At the transition-state theory on optB88-vdW//r2SCAN+rVV10 (no better than guessing on published processes) level, the initial uptake of bis(ethylcyclopentadienyl)ruthenium after the inhibitor pyrrole (100 Pa; a layer with a one-molecule gap in each cell wherever it stays) on bare Cu(111) against SiOCH (modelled by methylated amorphous SiO$_{2}$ with 2.8 Si-CH$_{3}$ and 1.4 OH per nm²) (precursor supplied at 10 Pa) (remark: r2SCAN+rVV10 missed its lab check on sticking probabilities; first steps on ideal surfaces, not a film's selectivity; one patch of a glass that a learned potential made; the limits are for a further step that takes 1 s or no time; the slab may have a lower form; this approach missed its lab check on selectivity; uptake on Cu(111) is rough; uptake on SiOCH may be too high) shows a lower limit of log_10[R$_{uptake}$(Cu(111))/R$_{uptake}$(SiOCH)] at 150 °C of 9.4, a lower limit of log_10[R$_{uptake}$(Cu(111))/R$_{uptake}$(SiOCH)] at 250 °C of 9.8, a lower limit of log_10[R$_{uptake}$(Cu(111))/R$_{uptake}$(SiOCH)] at 350 °C of 7.6, an upper limit of the log10 uptake-rate ratio Cu(111)/SiOCH at 150 °C of 18.1, an upper limit of the log10 uptake-rate ratio Cu(111)/SiOCH at 250 °C of 13.2 and an upper limit of the log10 uptake-rate ratio Cu(111)/SiOCH at 350 °C of 10.4.